Compound, Case, Method, Remark, Distance from the attacked Si to the molecule's O [Å]
low-k organosilicate glass (SiCOH) with a 2:3 CH3:Si ratio (Si27C18O45H54 supercell), "reaction Si-CH3 + CH3OH → Si-OCH3 + CH4 of one molecule with one Si-CH3 bond, one representative 1.85 Å Si–C bond, first shell of attacked Si: 3 O + 1 C, of leaving C: 3 H + 1 Si at 111°, 111° and 111° from the bond, values for the reacted structure", r2SCAN+rVV10, the glass is a bond-switching model, 1.62